First-principles data

crystal  symmetry  system  functional  remark  result
Ni3Ti-type ZrPd₃(101̄1) surface  -  9.7 Å film  DFT-PBEsol  -  N(E) within ~0.2 eV of E_F 0.454 states/eV per atom
RbK₃Na₂As₂(112̄0) surface  #156  10.6 Å film  HISS  -  ionization energy 2.96 eV
Ca₃Mn₂O₇  #36  F substituting for O (site 3 of 4), 1 in 28  r²SCAN+rVV10  not the ground state  M_tot per cell 25 μB; maximum local spin moment 2.764 μB
Ni₃Fe(112̄0) surface  #166  3.7 Å film  DFT-r2SCAN  -  net spin moment 1.33 Bohr magnetons per atom
Ga₄NPAs₂(100) surface  #121  13.3 Å film  DFT-HSE06  -  ionization energy 4.87 eV
Lu₂MnSe₄  #227  S substituting for Se, 12.5% S  DFT-HSE06  -  computed largest spacing between adjacent energy levels near the Fermi level 1.777 eV; computed gap between the highest occupied and lowest unoccupied levels 1.777 eV; M_tot per cell 10 μB; maximum local spin moment 4.566 μB
ScAuAgGa  F-43m  (110) surface, 6.9 Å film  r²SCAN+SOC  doubtful: it includes the strain energy of another functional's geometry  surface energy 1.09 J m⁻²
V₃Mn₄Si  #166  As substituting for Si, 1 in 4  DFT-PBEsol  -  N(E) within ~0.4 eV of E_F 0.613 states/eV per atom; spin polarization near E_F -21.94 %; M_tot per cell 2.827 μB; maximum local spin moment 0.404 μB
Li₂InGaS₄  #82  -  PBEsol+D3(BJ)+SOC  -  hole effective mass m_h* harmonically averaged over directions 0.628 m_e
monoclinic Co₃Se₄  -  -  DFT-r2SCAN  -  bulk modulus B_0 63 GPa
NpSi₂  #15  neutral Si self-interstitial, 24-atom cell  DFT-PBEsol  -  greatest distance moved by any host atom 0.460 angstrom
CrIr₂Rh(100) surface  #40  8.5 Å film  r²SCAN+rVV10  doubtful  net spin moment 0.43 Bohr magnetons per atom
MgHgCu₈P₄  #12  -  DFT-PBEsol  -  average bond length from Mg to its 14 closest atoms 3.108 angstrom; average bond length from Hg to its 14 closest atoms 3.120 angstrom
PbSnSe2  P-1  As substituting for Se (next to 2 Pb and 4 Sn), 1 in 12  DFT-r2SCAN  doubtful: it includes the strain energy of another functional's geometry  substitution energy E_sub 0.98 eV
TiPd₂Sn  #139  -  DFT-PBEsol  -  wavenumber of the lowest-lying optical phonon at the Brillouin zone centre (negative if imaginary) 109.6 cm⁻¹
Cd₃Hg₂S₂Te₃(010) surface  #8  4.4 Å film  DFT-r2SCAN  -  surface energy 0.20 J m⁻²
URuGa  #157  neutral Ru vacancy (next to 3 Ga and 6 U), 27-atom cell  DFT-PBEsol  -  average nearest-neighbor outward relaxation at the defect site -0.131 angstrom; greatest distance moved by any host atom 0.721 angstrom
Na₃Sr₂CaSb₂Bi  #38  neutral Bi vacancy, 36-atom cell  B3LYP  doubtful: the step to a band edge, which was taken from another method's bands, may not hold here  computed largest spacing between adjacent energy levels near the Fermi level 0.284 eV; computed gap between the highest occupied and lowest unoccupied levels 0.197 eV
KGeF₃(010) surface  #11  11.2 Å film  DFT-r2SCAN  -  EA 1.39 eV
Y₂CF₂(112̄0) surface  #164  10.9 Å film  PET-MAD-S 1.6+D3(BJ) (machine-learned potential)  -  surface energy 1.73 J m⁻²
CaHF  F-43m  -  DFT-HSE06  -  cell volume per atom 13.5 Å³ per atom
Y₆BS₅  #12  neutral S vacancy (site 1 of 3), 36-atom cell  DFT-r2SCAN  -  average nearest-neighbor outward relaxation at the defect site -0.001 angstrom; greatest distance moved by any host atom 0.030 angstrom
ordered Cd₀.₆Hg₀.₄Te(100) surface  #44  6.9 Å film  DFT-r2SCAN  -  EA 3.82 eV
Pt₂Ni  #139  -  rVV10  doubtful  magnetocrystalline anisotropy energy E_MCA (positive favors an easy axis) -0.263 meV/atom; magnetocrystalline anisotropy energy density (positive for an easy axis) -2.893 MJ/m³